{"compound": "K6Si2O7", "space_group": "P21/c", "system": "biaxially strained by +4.5% in the (100) plane", "method": "GGA-PBE", "electron effective mass m* [m₀]": 0.47}
{"compound": "Rh4Eu3Si16", "space_group": "I4/mmm", "method": "PBE+U", "net magnetic moment μ [Bohr magnetons per atom]": 0.30}